Simulation summary

HSE06 predicts that HfTi₅C₃ (P31m, #157) has a V/N of 13.7 Å3/atom.
HSE06 predicts that WFeCoSi (F4̄3m, #216) (lattice fixed to that of NbFeCoSi) has a theoretical E_gap of 0.00 eV.
PBEsol gives Zr₆C₂O (P3̄1m, #162) a frequency of the lowest Γ-point optical mode (negative values denote imaginary frequencies) of 145.1 cm-1.
PBEsol predicts that NbRh (P2/m, #10) (pressurized to 6 GPa) has a N(E) within ~0.2 eV of EF of 0.965 states/eV per atom.
PBEsol predicts that Mo₆RuCu (Pm3̄, #200) has a N(E) within ~0.2 eV of EF of 1.103 states/eV per atom.
AM05 predicts that Sc₂ZrIn (P4/mmm, #123) (remark: without LO-TO splitting) has a highest optical phonon frequency at Γ of 214 cm-1.
r2SCAN predicts that LiY₂C₃O₉F (P6̄m2, #187) (remark: doubtful) has a conduction-band effective mass of 1.82 m0.
PBEsol gives Li₃UO₄ (I4/mmm, #139) (uniaxial strain ε = +2% along [100]) a total magnetic moment per atom of 0.12 μB per atom.
PBEsol gives Sc2CSb (P63/mmc) a ΔHf of -0.82 eV per atom.
HSE06 predicts that Ti₄HfC₄ (I4/m, #87) has a theoretical E_gap of 0.00 eV.
PBEsol gives Sc₂Pt₄Cu₂B (I4/mmm, #139) a V/N of 14.3 Å3/atom.
SevenNet-l3i5 (machine-learned potential) gives TiV₂C₂ (R3̄m, #166) a bulk modulus B0 of 144 GPa.